crystal & system & method & In-O Wiberg bond order (bond to the leaving group) & partial charge on the central In from IAO population analysis [e] & IAO charge q(O) of the leaving atom [e] \\
\hline
the second transition state in the aqueous cleavage of the In-O bond of In(OH)2(H2O)-OIn(OH)2(H2O) (a cluster model of In2O3) by H2PO4⁻ & 3 further explicit waters, etchant at 1 mol/L, a path on which the metal first binds the new group; at this point: In-O breaks & ωB97M-V/SMD//B3LYP-D4 & 0.08 & 1.57 & -0.92 \\